Computed values

compound, system, functional, remark, energy per atom relative to the bulk metal [eV], reaction energy for dissociation into adsorbed fragments of 3 and 2 atoms [eV]
"Ni_n cluster (n = 5) on silylated α-cristobalite SiO₂(101) (OSiMe3 coverage 2.4 nm⁻², OH coverage 2.4 nm⁻²)", "lowest-energy structure found, unreacted with the surface", rev-vdW-DF2, the same calculation in r2SCAN+rVV10 missed its lab check; may include a change of the surface itself; an atom lies within the surface; rests on an intact structure that is metastable against reacting with the surface, 2.15, 2.40